Simulation summary

Calculations on HfZrO4 (Pc) (+1.6% uniaxial strain along [010]) with DFT (PBEsol) yield a longest distance from Hf to its first shell of neighbours of 2.248 Å and a mean transverse strain of -0.416 %. Calculations on HfO6Si2 (C222) with DFT (PBE) yield a longest distance from Hf to its first shell of neighbours of 1.947 Å. Calculations on Hf5S6Se2Te2 (Cm) (-1% uniaxial strain along [100]) with PBE+D3(BJ) yield a longest distance from Hf to its first shell of neighbours of 2.895 Å and a mean transverse strain of 0.421 %. Calculations on HfO4Sn (P2_1/c) (+2% uniaxial strain parallel to [001]) with DFT (PBEsol) yield a longest distance from Hf to its first shell of neighbours of 2.081 Å and a mean transverse strain of -0.712 %. With DFT (PBE), we obtain for Hf2MoSi2Ti (P2_1/m) (+2.4% isotropic strain within the (010) plane) a longest distance from Hf to its first shell of neighbours of 3.108 Å and a strain normal to the (010) plane of -2.687 %. With r2SCAN meta-GGA, we obtain for Hf2N5Ti3 (Immm) (+1.6% isotropic strain within the (001) plane) a longest distance from Hf to its first shell of neighbours of 2.251 Å and a strain normal to the (001) plane of -1.015 %. Calculations on HfO8Ti2Zr (Imm2) (-0.8% isotropic strain within the (001) plane) with DFT (PBEsol) yield a longest distance from Hf to its first shell of neighbours of 2.083 Å and a strain normal to the (001) plane of 0.530 %. With DFT (PBEsol), we obtain for HfO8Ti3 (P2/m) (-1.5% isotropic strain within the (001) plane) a longest distance from Hf to its first shell of neighbours of 2.083 Å and a strain normal to the (001) plane of 1.868 %.